First-principles data

ErPtBi (F-43m), (100) surface, ending in Pt over ErBi and, on the other side, ending in ErBi over Pt / r²SCAN / average surface formation energy: 1.25 J m⁻² / average tensile surface stress (τ11 + τ22)/2: 0.2 N/m
tetragonal Sc2Rh5ZnB2 (No. 127), (100) facet, outermost layer Rh, subsurface B and, on the other side, outermost layer RhZn, subsurface Rh / r²SCAN / average surface formation energy: 2.27 J m⁻² / average tensile surface stress (τ11 + τ22)/2: 1.5 N/m
monoclinic NiSi3P3 (No. 4), (010) facet, outermost layer P, subsurface 2 P and, on the other side, outermost layer Si, subsurface Si and 2 Si / r²SCAN / average surface formation energy: 0.70 J m⁻² / average tensile surface stress (τ11 + τ22)/2: 0.9 N/m
tetragonal Bi2Cu2O2TeS (No. 99), (101) facet, outermost layer Te, subsurface O and, on the other side, outermost layer S, subsurface Cu / r²SCAN / average surface formation energy: 0.55 J m⁻² / average tensile surface stress (τ11 + τ22)/2: -0.1 N/m